Simulation summary

| formula | system | functional | remark | partial charge of the attacked germanium from Bader analysis [e] | Bader charge of the leaving germanium [e] | Bader charge on the O atom of the molecule [e] | Bader charge of the transferred hydrogen [e] |
|---|---|---|---|---|---|---|---|
| GeSe (amorphous) | reaction Ge-Ge + CH3OH → Ge-OCH3 + H-Ge of one molecule with one Ge-Ge bond, at one 2.52 Å bond picked for a low transition state and for a low product, with the attacked Ge bonded to 3 Se and 1 Ge, and the leaving Ge to 2 Se and 2 Ge at angles of 96°, 102° and 140° to the bond, in the product | r²SCAN+rVV10 | a learned potential made the glass | 1.32 | 0.86 | -1.19 | -0.27 |